Cd4SnGe3As8 (C2) | MS2 (remark: doubtful: it includes the strain energy of another functional's geometry) | energy of mixing ΔE_mix (reference states: CdSnAs2 and CdGeAs2, both in space group I-42d): 4.716 meV atom⁻¹